First-principles data

PdZrNb<sub>2</sub>Si<sub>4</sub> in Pm, #6 was studied in GGA-PBEsol, where its ⟨d<sub>NN</sub>⟩ (Zr site, 11-fold coordination) equals 2.931 Å.